(2×2) oxygen-covered Ru(0001) surface (¼ ML in threefold hcp sites), reaction [C6H6N]* + MoO2Cl2 → Cl* + [C6H6N]MoO2Cl* at a full inhibitor layer of aniline (bound by aniline → C6H6N* + ½ H2; 4.0 per nm²), 1.76 nm² cell, gas at 10 Pa
functional: transition-state theory on r2SCAN+rVV10
remark: not checked against measurements; from a constrained structure, not a true saddle; the product can fall back, so it assumes a further step that takes 1 s; with estimated vibrations
lg(r_net / s⁻¹) per site, competing pathways excluded, T = 250 °C: -19.4
lg(r_net / s⁻¹) per site, competing pathways excluded, T = 400 °C: -18.1
lg(r_net / s⁻¹) per site, competing pathways excluded, T = 550 °C: -17.2